Simulation summary

formula	symmetry	case	theory	remark	result
La₄CO₃	Cmmm, #65	-	Meep, on r2SCAN+rVV10	-	wire-grid PER at 193 nm 37.1 dB; wire-grid transmittance T at λ = 193 nm 27 %
bunsenite (NiO)	-	gap: HSE06, wavelength: 193, period: 100, width: 30, height: 150	an index that was given by hand	with an index that was given by hand	wire-grid PER at 193 nm 31.1 dB; wire-grid transmittance T at λ = 193 nm 30 %; 193 nm refractive index (RI) of the film 2.03; imaginary refractive index k of the film at 193 nm 1.06
La₄Ga₆O₁₅	Ima2, #46	-	Meep, on r2SCAN with the gap of HSE06	-	wire-grid PER at 193 nm 9.3 dB; wire-grid transmittance T at λ = 193 nm 54 %
AcMn₂O₆	P-31m, #162	-	Meep, on r2SCAN	-	wire-grid PER at 193 nm 11.0 dB; wire-grid transmittance T at λ = 193 nm 24 %
In₂SnBi₂	C2/m, #12	-	Meep, on r2SCAN+rVV10	-	wire-grid PER at 193 nm 2.5 dB; wire-grid transmittance T at λ = 193 nm 29 %
BaCu₂S₂	Pnma, #62	gap: HSE06, wavelength: 193, period: 100, width: 30, height: 100	Meep, on r2SCAN with the gap of HSE06	-	wire-grid PER at 193 nm 27.0 dB; wire-grid transmittance T at λ = 193 nm 42 %
Fe₃Se₈	R-3, #148	-	Meep, on r2SCAN	-	wire-grid PER at 193 nm 28.8 dB; wire-grid transmittance T at λ = 193 nm 28 %
PdIn	Pm-3m	gap: HSE06, wavelength: 193, period: 100, width: 30, height: 150	Meep, on r2SCAN	-	wire-grid PER at 193 nm 21.6 dB; wire-grid transmittance T at λ = 193 nm 30 %
Ba₂MoO₄	I4/mmm, #139	-	Meep, on r2SCAN	-	wire-grid PER at 193 nm 23.8 dB; wire-grid transmittance T at λ = 193 nm 34 %
Sm6RuO12	R-3	-	Meep, on r2SCAN with the gap of HSE06	-	wire-grid PER at 193 nm 18.1 dB; wire-grid transmittance T at λ = 193 nm 38 %
scheelite-type TbCrO₄	-	-	Meep, on r2SCAN+U with the gap of HSE06	-	wire-grid PER at 193 nm 29.2 dB; wire-grid transmittance T at λ = 193 nm 27 %
Ca₂SnO₄	Pbam, #55	-	Meep, on r2SCAN with the gap of HSE06	-	wire-grid PER at 193 nm 7.4 dB; wire-grid transmittance T at λ = 193 nm 63 %
Sc₆OsO₁₂	R-3, #148	-	Meep, on r2SCAN with the gap of HSE06	-	wire-grid PER at 193 nm 9.7 dB; wire-grid transmittance T at λ = 193 nm 47 %
Sr₃MgSi₈	R32, #155	-	Meep, on r2SCAN	-	wire-grid PER at 193 nm 10.7 dB; wire-grid transmittance T at λ = 193 nm 28 %
Sr₃Ga₂O₆	R3, #146	-	Meep, on r2SCAN with the gap of HSE06	-	wire-grid PER at 193 nm 7.2 dB; wire-grid transmittance T at λ = 193 nm 64 %
Sm₃Co₆Sn₅	Immm, #71	-	Meep, on r2SCAN	-	wire-grid PER at 193 nm 19.6 dB; wire-grid transmittance T at λ = 193 nm 31 %
Sc₃Te₂Se₂	C2/m, #12	-	Meep, on r2SCAN+rVV10	-	wire-grid PER at 193 nm 25.6 dB; wire-grid transmittance T at λ = 193 nm 28 %
half-Heusler TiPtSn	-	-	Meep, on r2SCAN with the gap of HSE06	-	wire-grid PER at 193 nm 25.6 dB; wire-grid transmittance T at λ = 193 nm 33 %
ZnSnBiSb	R3m, #160	gap: HSE06, wavelength: 193, period: 100, width: 30, height: 150	an index that was given by hand	with an index that was given by hand	wire-grid PER at 193 nm 20.2 dB; wire-grid transmittance T at λ = 193 nm 29 %; 193 nm refractive index (RI) of the film 1.64; imaginary refractive index k of the film at 193 nm 2.04
As₄SeS₂	R-3m, #166	-	Meep, on r2SCAN+rVV10	-	wire-grid PER at 193 nm 11.6 dB; wire-grid transmittance T at λ = 193 nm 26 %
zinc-blende GaN	-	-	Meep, on r2SCAN with the gap of HSE06	-	wire-grid PER at 193 nm 14.5 dB; wire-grid transmittance T at λ = 193 nm 31 %
CaV₁₃O₁₈	P1, #1	-	Meep, on r2SCAN+U with the gap of HSE06	-	wire-grid PER at 193 nm 12.6 dB; wire-grid transmittance T at λ = 193 nm 49 %
Ca₂Ga₇Ge	P-4m2, #115	-	Meep, on r2SCAN	-	wire-grid PER at 193 nm 9.5 dB; wire-grid transmittance T at λ = 193 nm 29 %
Ga₂SiTe	I-42d, #122	-	Meep, on r2SCAN with the gap of HSE06	-	wire-grid PER at 193 nm 15.9 dB; wire-grid transmittance T at λ = 193 nm 34 %
La₂H₃O	Pn-3m, #224	-	Meep, on r2SCAN+rVV10	-	wire-grid PER at 193 nm 23.7 dB; wire-grid transmittance T at λ = 193 nm 31 %
Y₂CoRu₃	R-3m, #166	-	Meep, on r2SCAN	-	wire-grid PER at 193 nm 15.7 dB; wire-grid transmittance T at λ = 193 nm 31 %
Mg₂Rh₃Al	Cmmm, #65	-	Meep, on r2SCAN	-	wire-grid PER at 193 nm 16.1 dB; wire-grid transmittance T at λ = 193 nm 26 %
Ba₂CoWO₆	Fm-3m, #225	-	Meep, on r2SCAN with the gap of HSE06	-	wire-grid PER at 193 nm 28.3 dB; wire-grid transmittance T at λ = 193 nm 29 %
NiAs-type TiSb	P63/mmc	-	Meep, on r2SCAN+rVV10	-	wire-grid PER at 193 nm 16.2 dB; wire-grid transmittance T at λ = 193 nm 30 %
orthorhombic CrB	-	-	Meep, on r2SCAN	-	wire-grid PER at 193 nm 22.6 dB; wire-grid transmittance T at λ = 193 nm 31 %
GaSn₂Bi	I-42d, #122	-	Meep, on r2SCAN+rVV10	-	wire-grid PER at 193 nm 7.3 dB; wire-grid transmittance T at λ = 193 nm 26 %
MgAg₃Ga	P2₁/c, #14	-	Meep, on r2SCAN	-	wire-grid PER at 193 nm 4.5 dB; wire-grid transmittance T at λ = 193 nm 18 %